DFT results

Task: estimate the HSE06 result for Ba3Tl2O6 in I4/mmm (remark: doubtful: it includes the strain energy of another functional's geometry).
Answer: ΔE_f -1.74 eV/atom

Q: What does SCAN give for rhombohedral Li2CN2 in R-3m, No. 166 (remark: doubtful: it includes the strain energy of another functional's geometry)?
A: The ΔE_f is -0.77 eV/atom.

Task: estimate the GGA-PBEsol result for monoclinic LaCN2F in P2_1/m, No. 11.
Answer: ΔE_f -1.73 eV/atom

Q: What does GGA-PBEsol give for orthorhombic La2Pd2Sn in Immm, No. 71?
A: The ΔE_f is -0.90 eV/atom.

Task: estimate the RPA@r2SCAN result for tetragonal YOs2Al2B in P4/mmm, No. 123 (remark: doubtful: it includes the strain energy of another functional's geometry).
Answer: ΔE_f -0.51 eV/atom

Q: What does r2SCAN+rVV10 give for rhombohedral Sn2ZrSiO6 in R3, No. 146?
A: The ΔE_f is -2.46 eV/atom.

Q: What does GGA-PBEsol give for trigonal SrAg2Se2 in P-3m1, No. 164?
A: The ΔE_f is -0.86 eV/atom.

Task: estimate the PET-MAD-S 1.6 (machine-learned potential) result for Zn6SSe4Te in P3m1.
Answer: ΔE_f -0.82 eV/atom

Q: What does GGA-PBEsol give for hexagonal BaPdO3 in P6_322, No. 182?
A: The ΔE_f is -1.52 eV/atom.

Q: What does PET-OMat-S (machine-learned potential) give for tetragonal PbGe13 in I-4m2, No. 119?
A: The ΔE_f is 0.06 eV/atom.

Q: What does RPA@r2SCAN give for rock salt SnSb (remark: doubtful: it includes the strain energy of another functional's geometry)?
A: The ΔE_f is 0.00 eV/atom.

Q: What does HSE06 give for tetragonal Sc2ZrZn in P4/mmm, No. 123?
A: The ΔE_f is -0.20 eV/atom.

Q: What does GGA-PBEsol give for tetragonal Cu2HgI4 in P-42m, No. 111?
A: The ΔE_f is -0.38 eV/atom.

Q: What does GGA-PBEsol give for Ag2GeTe2O in Cmc21?
A: The ΔE_f is -0.38 eV/atom.

Q: What does PET-MAD-S 1.6 (machine-learned potential) give for hexagonal ordered LiCuSe0.5Te0.5 in P-6m2, No. 187?
A: The ΔE_f is -0.60 eV/atom.

Task: estimate the vdW-DF-cx result for orthorhombic BaMnNiSbAs in C222_1, No. 20 (remark: doubtful: it includes the strain energy of another functional's geometry).
Answer: ΔE_f -0.53 eV/atom